First-principles data

## BaVO$_{3}$Cl (Pnma), Se at the Cl position, site fraction 1/8
DFT (PBEsol) results
ΔE$_{sub}$: 3.44 eV

## MgZrGa6 (P4/mmm), neutral Zr vacancy, 32-atom cell, from the pure elements
DFT (LDA) results
remark: doubtful: it includes the strain energy of another functional's geometry
E$_{f}$: 2.60 eV

## Pb$_{2}$SnSSe$_{2}$ (P-3m1), (11-20) surface plane, 4.2 Å thick
hybrid DFT (HSE06) results
electron affinity χ: 3.07 eV

## Ta$_{2}$CrMn$_{8}$Al (P3m1)
DFT (PBEsol) results
density of electronic states g(E) within roughly 0.4 eV on either side of the Fermi level: 1.210 states/eV per atom
DOS spin polarization near E$_{F}$: -0.85 %
maximum spin magnetic moment on a single atom: 0.564 μB

## La8PdSn2 (C2/m)
DFT (r2SCAN) results
remark: doubtful: it relaxed to a cell whose proportions differ from the given one's by over 8%
lowest ω$_{opt}$(Γ) (< 0 if imaginary): 25.16 cm-1

## Fe$_{5}$Pt$_{2}$Ni (Pbam), neutral vacancy on the Fe sublattice (site 3 of 3), 32 atoms per supercell, pure elements as reference
DFT (r2SCAN) results
E$_{f}$: 1.59 eV

## IrPd$_{5}$ (P-6m2), (11-20) surface plane, 5.5 Å thick
DFT (r2SCAN) results
density of electronic states g(E) within roughly 0.2 eV on either side of the Fermi level: 1.830 states/eV per atom

## In2Ga2P3As (P3m1), (11-20) surface, 10.1 Å film
DFT (r2SCAN) results
surface energy: 0.55 J m-2

## Ca$_{3}$PdIn$_{3}$Ge$_{2}$ (P-62m), (10-10) surface plane, 12.6 Å thick
r2SCAN+SOC results
work function φ: 3.22 eV

## HfZrS$_{2}$Te$_{2}$ (P2/m)
MACE-MPA-0+D3(BJ) (machine-learned potential) results
formation energy per atom: -1.20 eV atom⁻¹

## TiNi$_{2}$ZnAl$_{4}$ (I4/mmm), Ta at the Ti position, site fraction 1/4
DFT (PBEsol) results
remark: doubtful: it relaxed to a cell whose proportions differ from the given one's by over 8%
density of electronic states g(E) within roughly 0.4 eV on either side of the Fermi level: 0.387 states/eV per atom

## MgMn$_{2}$F$_{6}$ (R-3), (0001) surface plane, 15.2 Å thick
DFT (r2SCAN) results
remark: doubtful: the cell's symmetry or starting geometry may have kept it from a lower structure
ionization energy: 6.83 eV

## iron chromium sulfide (C2/m), (001) surface plane, 15.3 Å thick
DFT (PBEsol) results
remark: doubtful: the result may have an error that comes from the set-up or the analysis
work function φ: 5.00 eV

## BaMgO2 (Pnma), (010) surface, 5.2 Å film
HISS results
remark: doubtful: it includes the strain energy of another functional's geometry
surface energy: 1.30 J m-2

## D024 ZrPt$_{3}$ (P6$_{3}$/mmc)
WC results
density of electronic states g(E) within roughly 0.4 eV on either side of the Fermi level: 0.209 states/eV per atom

## Ta$_{2}$WB$_{2}$, (100) thin film, about 12 Å thick, orientation given in the ordered crystal's axes, with niobium in place of the outermost tantalum
HSE12s results
computed band gap: 0.00 eV